With r2SCAN, we obtain for the substitutional-interstitial Ti-B pair (Ti on the Mo site) in Mo [Im3̄m, no. 229] (supercell with 108 lattice sites) (remark: not checked against measurements; the interaction reaches far, so further shells and periodic images may matter; only an order of magnitude, with no vibrational entropy) a log10 of the equilibrium pairing constant (the pairs' concentration over the product of the lone atoms', all per host atom, in dilute solution at 100 °C) of 2.2 and a log10 of the equilibrium pairing constant (the pairs' concentration over the product of the lone atoms', all per host atom, in dilute solution at 400 °C) of 1.7.